Computed values

Crystal  System  Functional  Remark  log10 k_fwd (s⁻¹) at 200 °C  log10 k_fwd (s⁻¹) at 300 °C  log10 k_fwd (s⁻¹) at 400 °C  lg(k_rev/s⁻¹) at 300 °C, site-normalised, unit coverages
cyclo[C(C(CH)(CH3))CHCHC(CH2)CHCH]* → cyclo[C(C(C)(CH3))CHCHC(CH2)CHCH]* + H* on Ru(0001)  -  harmonic transition-state theory on r²SCAN+rVV10//rev-vdW-DF2  the same calculation in rev-vdW-DF2 missed its lab check on barriers  10.9  11.3  11.6  7.5
reaction MoO(PhEt)* → MoO* + PhEt* on Mo(111)  PhEt: ethylbenzene  harmonic transition-state theory on rev-vdW-DF2  this method missed its lab check on barriers  5.1  6.5  7.5  8.6